DFT results

DFT (r2SCAN) run on SrRuO3 (space group Cmmm, orthorhombic), 99Ru Mössbauer effect finished: Ru isomer shift δ (vs. Ru metal) = -0.28 mm/s, nuclear quadrupole coupling constant of ruthenium = -1.47 mm/s, Vzz(Ru) = -19.0 ×10²¹ V/m², asymmetry parameter of the electric field gradient at Ru = 0.02
DFT (r2SCAN) run on V4CrRu (space group Cmmm), 99Ru Mössbauer spectrum finished: Ru isomer shift δ (vs. Ru metal) = 0.31 mm/s, nuclear quadrupole coupling constant of ruthenium = 0.09 mm/s, Vzz(Ru) = 1.15 ×10²¹ V/m², asymmetry parameter of the electric field gradient at Ru = 0.99
DFT (r2SCAN) run on Li4AlRuO6 (space group C2, monoclinic), 99Ru Mössbauer effect finished: Ru isomer shift δ (vs. Ru metal) = 0.08 mm/s, nuclear quadrupole coupling constant of ruthenium = 0.15 mm/s, Vzz(Ru) = 1.92 ×10²¹ V/m², asymmetry parameter of the electric field gradient at Ru = 0.36
DFT (r2SCAN) run on LiCa2RuO6 (space group P2_1/c, monoclinic), 99Ru Mössbauer effect finished: Ru isomer shift δ (vs. Ru metal) = 0.57 mm/s, nuclear quadrupole coupling constant of ruthenium = 0.27 mm/s, Vzz(Ru) = 3.55 ×10²¹ V/m², asymmetry parameter of the electric field gradient at Ru = 0.41
DFT (r2SCAN) run on NaRu(CO3)2 (space group R-3, rhombohedral), 99Ru Mössbauer effect finished: Ru isomer shift δ (vs. Ru metal) = -0.70 mm/s, nuclear quadrupole coupling constant of ruthenium = 1.53 mm/s, Vzz(Ru) = 19.7 ×10²¹ V/m², asymmetry parameter of the electric field gradient at Ru = 0.11
DFT (r2SCAN) run on BaLa3Ru (space group C2/m, monoclinic), 99Ru Mössbauer effect finished: Ru isomer shift δ (vs. Ru metal) = 0.24 mm/s, nuclear quadrupole coupling constant of ruthenium = 0.57 mm/s, Vzz(Ru) = 7.32 ×10²¹ V/m², asymmetry parameter of the electric field gradient at Ru = 0.85
DFT (r2SCAN) run on Hf10RuSb5 (space group I422, tetragonal), 99Ru Mössbauer effect finished: Ru isomer shift δ (vs. Ru metal) = 0.02 mm/s, nuclear quadrupole coupling constant of ruthenium = 0.56 mm/s, Vzz(Ru) = 7.22 ×10²¹ V/m², asymmetry parameter of the electric field gradient at Ru = 0.00
DFT (r2SCAN) run on Sc3RuIn3Ge2 (space group P-62m, hexagonal), 99Ru Mössbauer effect finished: Ru isomer shift δ (vs. Ru metal) = -0.42 mm/s, nuclear quadrupole coupling constant of ruthenium = 0.32 mm/s, Vzz(Ru) = 4.11 ×10²¹ V/m², asymmetry parameter of the electric field gradient at Ru = 0.00